Simulation summary

r2SCAN gives a self-trapped electron in SrY2O4 (Cmcm) (remark: no self-trapped carrier was found) a trapping energy of 0.00 eV.
r2SCAN+rVV10 with HSE06 band edges gives Al at the Mg position (Al_Mg) in Cd1 Hg2 Mg1 Te4 (I-42m) a transition level above valence band (+1/0) of 1.11 eV and a transition level below conduction band (+1/0) of 0.01 eV.
r2SCAN predicts that gamma-CuMoO4(001) (top layer O, then O, Cu, O, O, Mo, Cu, O, O, Mo, 2 O, O and O, from the bulk band edges) has an electron affinity of 5.59 eV.
HSE06 predicts that the (110) surface of Sr3Al2Bi4 (C2/c) (ending in half a plane of Sr over Bi, from the bulk band edges) has an electron affinity of 2.39 eV.
HSE06 gives a disordered solid solution of ZnxCd1−xTe (x = 0.75) (P63mc) a calculated band gap with spin-orbit coupling of 1.83 eV and a calculated gap bowing of 0.33 eV.
r2SCAN with HSE06 band edges gives F vacancy in Ba3HfF10 (Cmcm) (site 8f at 0 0.4 0.04) a zero phonon line (hole capture at charge 0) of 7.54 eV, a relaxation energy (hole capture at charge 0) of 1.99 eV, a mean phonon energy (hole capture at charge 0) of 38 meV, a lower bound on the Huang Rhys factor (hole capture at charge 0) of 53.2, a classical barrier to nonradiative capture (hole capture at charge 0) of 3.85 eV and an emission peak if radiative (hole capture at charge 0) of 5.54 eV.
r2SCAN gives B on Ga's site next to F on N's site in wurtzite GaN (P63mc) a metastable transition level above valence band (+1/0) of 1.60 eV.
r2SCAN+rVV10 predicts that a neutral missing Cd atom (V_Cd) in Cd1 S1 (P63mc) (Wyckoff 2b, x = 1/3, y = 2/3, z = 0.25, under cadmium-rich conditions) has a change of net moment of 0.0 μB.